DFT results

Formula; Method; Remark; Bond dissociation energy at 0 K [eV]
gas-phase dissociation Ge(OMe) → Ge + OCH3; B2GP-PLYP-D3(BJ)//ωB97X-D3(BJ); "not checked against measurements; an atom's spin-orbit lowering may be too small"; 3.74
Pt(C2H4)(CO)2 → Pt(C2H4)(CO) + CO (gas phase); PBE0-D3(BJ)//ωB97X-D3(BJ); not checked against measurements; 1.53
the gas-phase dissociation B(OH)2 → B(OH) + OH; CCSD(T)//ωB97X-D3(BJ); not checked against measurements; 4.09
splitting of a free CHClBrI molecule into neutral CHClBr and I fragments; PBE0-D3(BJ)//ωB97X-D3(BJ); not checked against measurements; 1.83